Simulation summary

| formula | symmetry | case | functional | result |
|---|---|---|---|---|
| ordered Si₀.₅Ge₀.₅ | Ama2 | +2% [010] uniaxial strain, lateral dimensions fixed | Tersoff (force field) | lowest optical phonon at the zone centre (negative if imaginary) 125.1 cm⁻¹ |
| ordered Hf₀.₂₅Zr₀.₂₅Ti₀.₅O₂ | C2/m | biaxial ε_∥ = -1%, (100) plane | DFT (PBE) | theoretical smallest direct gap 2.134 eV |